Simulation summary

Task: estimate the r2SCAN+rVV10 result for tetragonal ZnSb₂ in P4₃2₁2, no. 96.
Answer: density-of-states mass of conduction electrons 1.6 m₀, conduction band effective density of states Nc at 300 K 4.9e+19 cm⁻³, energy difference between the first and second conduction bands 0.00 eV, valence-band hole effective mass 0.64 m₀, hole DOS effective mass 1.4 m₀ and effective density of states in the valence band at 300 K 4.3e+19 cm⁻³

Q: What does r²SCAN give for tetragonal Pt₃CuAl₂ in P4/mmm, no. 123?
A: The Pt–Al nearest-neighbor distance is 2.57 Å and the Pt–Cu nearest-neighbor distance is 2.69 Å.

Task: estimate the r²SCAN result for CaLa2Mg5 in I4/mmm.
Answer: single-crystal elastic constant C11 59.8 GPa, single-crystal elastic constant C12 4.9 GPa, single-crystal elastic constant C13 30.0 GPa, single-crystal elastic constant C33 40.7 GPa, single-crystal elastic constant C44 31.1 GPa and single-crystal elastic constant C66 3.6 GPa

Q: What does r²SCAN give for monoclinic Tl₂SrP₂O₆ in C2/m, no. 12?
A: The cell volume per atom is 16.6 Å³ per atom.

Task: estimate the r²SCAN result for green phase BaLu₂CuO₅.
Answer: modulus of rigidity (G) 76.1 GPa, Young's modulus (Y) 193 GPa, transverse contraction ratio 0.27, density ρ 8.87 g/cm^3, bulk modulus −V(∂P/∂V) 139 GPa and universal elastic anisotropy (AU) 0.45

Q: What does r2SCAN+U give for rhombohedral YbCrF₆ in R3̄, no. 148?
A: The magnetisation μ0M is 0.20 T.

Q: What does HSE give for monoclinic C₁₄H₁₄S₂ in P2₁/c, no. 14?
A: The calculated E_gap is 4.23 eV.

Task: estimate the r2SCAN+rVV10 result for triclinic Hg₂TaV₂S₆ in P1̄, no. 2.
Answer: DOS(EF) (with SOC) 0.32 per eV per atom

Q: What does r2SCAN+U shifted to the HSE06 gap give for orthorhombic NaCrHfO₄ in Imma, no. 74?
A: The index of refraction for a-polarized light (589 nm) is 1.95, the refractive index nb at 589 nm is 1.95 and the refractive index nc at 589 nm is 1.94.

Q: What does r²SCAN give for trigonal TlInGeF₆ in P3m1, no. 156?
A: The formation energy per atom is -2.40 eV per atom.

Q: What does r²SCAN give for monoclinic Fe₂RhAl₄ in P2/m, no. 10?
A: The slope of ln(magnetic moment) vs. ln(volume) is 1.53 and the bulk modulus −V(∂P/∂V) is 132 GPa.

Q: What does r²SCAN give for hexagonal Ti₃Rh₂Ga₃ in P6̄2m, no. 189?
A: The interband contribution to ε2 at 3 eV is 18 and the interband contribution to ε2 at 5 eV is 12.

Task: estimate the r²SCAN result for trigonal Pt₂ZnIn₂ in P3̄m1, no. 164.
Answer: Pt 5d PDOS at EF (states/eV/Pt atom) 0.20, Zn 3d PDOS at EF (states/eV/Zn atom) 0.010, In 5s PDOS at EF (states/eV/In atom) 0.059 and In 5p PDOS at EF (states/eV/In atom) 0.29

Task: estimate the r²SCAN result for rhombohedral BaIrInSn in R3m, no. 160.
Answer: CIE L* 76, colour parameter a* 3, b* coordinate in CIELAB colour space 15 and C* 15

Q: What does r²SCAN give for orthorhombic HfTiB₃ in Cmcm, no. 63?
A: The ρλ figure of merit along the worst transport axis is 24.3 ×10⁻¹⁶ Ω m².

Task: estimate the r²SCAN result for orthorhombic CoPt₂S₄ in Imma, no. 74.
Answer: net spin moment 0.00 Bohr magnetons per atom

Task: estimate the r²SCAN result for tetragonal BaAu₂SnGe in P4/nmm, no. 129.
Answer: single-crystal elastic constant C11 103 GPa, single-crystal elastic constant C12 41.5 GPa, single-crystal elastic constant C13 59.7 GPa, single-crystal elastic constant C33 104 GPa, single-crystal elastic constant C44 34.9 GPa and single-crystal elastic constant C66 25.7 GPa

Task: estimate the r²SCAN result for orthorhombic Ti₄Rh₃Pd in Pmma, no. 51.
Answer: EFG Vzz (Pd) 5.46 ×10²¹ V/m², ηQ(Pd) 0.30, size of the Pd NMR quadrupolar coupling CQ 87.1 MHz and highest Pd NQR frequency 25.7 MHz

Q: What does r²SCAN give for cubic ZrMnCu₄ in F4̄3m, no. 216?
A: The Drude plasma energy ħΩ_p is 4.20 eV, the square root of the mean-square Fermi velocity is 3.68 ×10⁵ m/s, the resistivity–mean free path product (ρλ) is 10.9 ×10⁻¹⁶ Ω m² and the transport spin polarization is 5 %.

Task: estimate the r2SCAN+rVV10 result for YbBrCl2 in C2/m.
Answer: mean Yb Bader volume 14.0 Å^3, mean Br Bader volume 39.0 Å^3 and mean Cl Bader volume 32.6 Å^3

Q: What does r²SCAN give for orthorhombic Sc₃CoIr₂ in Cmmm, no. 65?
A: The size of the spin moment per scandium atom with spin-orbit interaction included is 0.16 μ_B, the size of the spin moment per cobalt atom with spin-orbit interaction included is 1.28 μ_B and the net spin magnetic moment including spin–orbit interaction is 0.22 μB per formula unit.

Task: estimate the r²SCAN result for monoclinic Ni₃IrGe₄ in Pm, no. 6.
Answer: interband contribution to ε2 at 3 eV 15 and interband contribution to ε2 at 5 eV 14

Task: estimate the r2SCAN+rVV10 shifted to the HSE06 gap result for C8H6AgN3O2 in P21/c.
Answer: long-wavelength index of refraction 1.83, high-frequency relative permittivity 3.35, index of refraction at 589 nm 1.88, optical birefringence (λ → ∞) 0.233, birefringence at 589 nm 0.260 and Abbe number 23

Q: What does r²SCAN give for hexagonal Hf₃Se₄ in P6₃/m, no. 176?
A: The ρλ figure of merit along the worst transport axis is 80.2 ×10⁻¹⁶ Ω m².

Q: What does r²SCAN give for Ti2Ta3Nb in P21/m?
A: The mean atoms-in-molecules (AIM) charge on Ti is 0.90 e, the mean atoms-in-molecules (AIM) charge on Ta is -0.50 e and the mean atoms-in-molecules (AIM) charge on Nb is -0.30 e.

Task: estimate the r²SCAN result for hexagonal Ti₆Sn₂Sb in P6̄2m, no. 189.
Answer: mean atoms-in-molecules (AIM) charge on Ti 0.97 e, mean atoms-in-molecules (AIM) charge on Sn -1.84 e and mean atoms-in-molecules (AIM) charge on Sb -2.13 e

Experiment gives Cd2P2O7 (P-1) a density of 4.965 g/cm³.
Q: What does r²SCAN give for triclinic Cd₂P₂O₇ in P1̄, no. 2?
A: The modulus of rigidity (G) is 34.9 GPa, the Young's modulus (Y) is 90.0 GPa, the transverse contraction ratio is 0.29, the density ρ is 4.93 g/cm^3, the bulk modulus −V(∂P/∂V) is 60.0 GPa and the universal elastic anisotropy (AU) is 1.7.

Task: estimate the r²SCAN result for monoclinic VCuZn₃ in C2/m, no. 12.
Answer: Drude plasma energy ħΩ_p 3.22 eV, square root of the mean-square Fermi velocity 3.76 ×10⁵ m/s, resistivity–mean free path product (ρλ) 20.5 ×10⁻¹⁶ Ω m², lowest plasma frequency ωp 2.66 eV, largest intraband plasma frequency 3.78 eV and resistivity–mean free path product along the best axis 15.8 ×10⁻¹⁶ Ω m²

Q: What does r2SCAN+rVV10 give for Mg2RhBi5 in Cmcm?
A: The calculated E_gap is 0.00 eV.

Q: What does r²SCAN give for rhombohedral Rh₄Zn₃Si in R3̄m, no. 166?
A: The CIE L* is 76, the colour parameter a* is -1, the b* coordinate in CIELAB colour space is 0.00 and the C* is 1.

Task: estimate the r2SCAN+U result for orthorhombic NaNiPdO₄ in Imma, no. 74.
Answer: me* along a 1.4 m₀, conduction-band effective mass along b 5.1 m₀ and me*[001] 9.7 m₀

Q: What does r²SCAN give for orthorhombic Sr₂ZnTiS₅ in Cmc2₁, no. 36?
A: The EFG Vzz (Zn) is 8.25 ×10²¹ V/m², the ηQ(Zn) is 0.34, the size of the Zn NMR quadrupolar coupling CQ is 24.3 MHz, the highest Zn NQR frequency is 7.14 MHz, the EFG Vzz (Ti) is -4.08 ×10²¹ V/m² and the ηQ(Ti) is 0.37.